Simulation summary

Compound  Case  Method  Hirshfeld charge on the less positive Si at the reaction site in the product [e]  Hirshfeld charge on the more positive Si at the reaction site in the product [e]
gas-phase reaction SiCl(CH3)3 + cyclo[OSiH2OSiH2OSiH2OSiH2] → Si(CH3)3(OSiH2OSiH2OSiH2OSiH2Cl)  second reactant: a molecular model of a siloxane ring of four Si; surface modeled: silica  ωB97X-D3(BJ)  0.43  0.45